{"formula": "TiTaNi₂Al₂Si₂", "sg": "Pmm2, No. 25", "xc": "r²SCAN", "remark": "doubtful: the cell and its end members may not have kept one structure", "energy of mixing from TiTaNi2Al4 and TiTaNi2Si4 in the Pmm2 structure [meV/atom]": 29.06}